Compound, Case, Functional, Remark, Harmonic frequency [cm^-1]
"hydroxylated α-cristobalite SiO2(101) (single silanols, 4.9 OH/nm²)", "band of the O-H stretch of hydrogen-bonded OH bonded to Hf and Si (one mode per cell) at the reacting site before the step O-HfCl3* + H2O2 → O-HfCl2(OOH)* + HCl (earlier: HfCl4 binds at O-H and loses Cl as HCl), computational cell 1.6 nm² in area", GGA-PBEsol, such values missed their lab check in r2SCAN+rVV10, 3267